Calculated properties

## Y₃CaSi₈CN₁₃ (space group P3)
r²SCAN results
volume: 11.6 Å³/atom

## TaNaSiO₅ (space group C2/c)
HSE results
computed band gap: 5.49 eV

## cesium scandium aluminum fluoride Cs₃Sc₂AlF₁₂ (space group P1̄)
r²SCAN results
density: 4.03 g/cm³
energy above competing phases: 0 meV/atom
cohesive energy: 5.15 eV/atom

## Nd4SmTbTa2N8 (space group C2)
r²SCAN results
formation energy: -1.56 eV/atom

## Ca4Al2Si2O11 (space group C2), (20-1) surface
r²SCAN results
surface energy: 0.98 J/m2

## Ba2Mg2Bi3 (space group C2/m)
HSE results
computed band gap: 0.45 eV

## GdAg8CuHg14Ga8S32 (space group P-4)
r²SCAN results
remark: the magnetic order is undecided
magnetic moment: 0.11 μB/atom

## ScBa₂GeO₃(001) (space group P4/nmm)
r2SCAN+rVV10 results
work function: 1.46 eV

## magnesium palladium selenide MgPdSe₂ (space group P4₂/mmc)
r²SCAN results
formation energy: -0.78 eV/atom

## calcium rhenium oxide Ca₄Re₇O₂₈ (space group C2/c)
r²SCAN results
bulk modulus: 40 GPa

## intermetallic Y₂Zn (space group Pnma), compare: mixture
GGA-PBEsol results
volume in PBEsol: 24.77 Å³ per atom
formation energy in PBEsol: -0.253 eV per atom

## AlB2-type YB₂
r2SCAN+rVV10 results
shear modulus: 160 GPa
Young's modulus: 365 GPa